amorphous InGaZnO4 generated with a cooling rate of 3 K/ps, O atom (bonded to 2 In and 1 Ga at 1.87 to 2.19 Å), quenched structure 5, no defects | DFT-r2SCAN (remark: such values missed their lab check; a learned potential made the glass) | ¹⁷O quadrupolar coupling constant C_Q 5.68 MHz | asymmetry parameter η of the electric field gradient tensor 0.35